First-principles data

LiNbO3-type MgTiO3 in R3c by PBEsol => theoretical lowest direct bandgap 3.601 eV [lab value: MgTiO3 (R-3): band gap 3.7 eV (298 K)]
MgCa2O3 in P-3m1 by HSE06 => theoretical lowest direct bandgap 5.994 eV
barium aluminum tantalate in P4/mmm by PBEsol => ΔE_f -3.07 eV per atom
ScLaC in Pmmn by PBEsol => V/N 22.2 Å^3/atom
GaIr2Mn in Fm-3m by PET-OMat-S (machine-learned potential) => ΔE_f -0.37 eV per atom
Ag7Pd in Fm-3m by MACE-MPA-0 (machine-learned potential) => polycrystalline shear modulus in the Voigt-Reuss-Hill approximation 31.00 GPa, isotropic Young's modulus in the Voigt–Reuss–Hill (VRH) scheme 83.62 GPa, elastic stiffness constant C11 114.5 GPa, elastic stiffness constant C12 81.03 GPa, elastic stiffness constant C44 46.84 GPa, isotropic Poisson ratio (VRH) 0.349
InAgZr2 in Pmm2 by r2SCAN => bulk resistivity at room temperature 50.0 uOhm cm
ordered YAl0.5In0.5O3 in Cm by r2SCAN => CBM effective mass 0.47 m_0
Ca4TeO3 in Pm-3m by MS1 (remark: doubtful: the cell and its end members may not have kept one structure) => enthalpy of mixing ΔH_mix from the Fm-3m end members CaO and CaTe 701.8 meV atom⁻¹
TiNbSi in P-62m by PET-OMat-S (machine-learned potential) => elastic stiffness constant C44 105.4 GPa, isotropic Poisson ratio (VRH) 0.266, longitudinal sound velocity v_l (polycrystalline) 6.975 km s⁻¹, transverse elastic wave velocity in the polycrystal 3.937 km s⁻¹, elastic-constant Debye temperature T_D 517.5 K
ZrNbW4 in F-43m by r2SCAN => V/N 18.0 Å^3/atom
MoHgN2 in P6_3mc by PBEsol (remark: without LO-TO splitting) => highest-frequency Γ mode without LO–TO splitting 705 cm^-1